Computed values

| Formula | Symmetry | System | Functional | Remark | Specific surface energy [J/m^2] |
|---|---|---|---|---|---|
| BaIn4Sb2 | C2/m | (010) surface, 5.1 Å film | r²SCAN | doubtful: it includes the strain energy of another functional's geometry | 0.41 |
| (10$\bar{1}$0)-oriented AlNSiTi surface | P6$_3$mc, hexagonal | 12.3 Å slab | r²SCAN | doubtful: the cells may differ in a second way, such as a distortion that only some of them made, so their differences needn't come from the stated change | 1.25 |
| Ca3Pd2Ga3Ge | P-62m | (10-10) surface, 12.6 Å film | LDA | doubtful: it includes the strain energy of another functional's geometry | 1.20 |
| (100)-oriented Al$_5$P$_4$Sb surface | I$\bar{4}$, tetragonal | 17.7 Å slab | SCAN+rVV10 | doubtful: it includes the strain energy of another functional's geometry | 1.58 |
| (100)-oriented BiSc$_6$Se$_3$ surface | P2$_1$/m, monoclinic | 10.0 Å slab | r²SCAN+rVV10 | - | 1.08 |
| (11$\bar{2}$0)-oriented BeP$_2$Rb$_4$ surface | R$\bar{3}$m, rhombohedral | 14.4 Å slab | mBEEF | doubtful: it includes the strain energy of another functional's geometry | 0.33 |
| (110)-oriented GaTi$_3$Zn$_2$ surface | P4/mmm, tetragonal | 7.9 Å slab | GGA-PBEsol | - | 1.85 |
| (11$\bar{2}$0)-oriented AlCCr$_2$ surface | R3m, rhombohedral | 4.2 Å slab | GGA-PBEsol | - | 2.93 |